First-principles data

vdW-DF-cx predicts that Ta3Te2 (I4/mmm) has a net spin moment of 0.00 μ_B/atom.
r2SCAN+rVV10 gives cubic Sc$_{12}$Ni$_{6}$Al (No. 204) (remark: the magnetic order is undecided) a net spin moment of 0.12 μ_B/atom.